Crystal & Case & Theory & Hirshfeld charge of the titanium atom [e] & Hirshfeld charge on the tert-butyl group [e] & Hirshfeld charge summed over the atoms of a single methoxo ligand [e] \\
\hline
gaseous Ti(tBu)(OMe)3 & name: (tert-butyl)trimethoxotitanium & ωB97X-D3(BJ) & 0.58 & -0.09 & -0.16 \\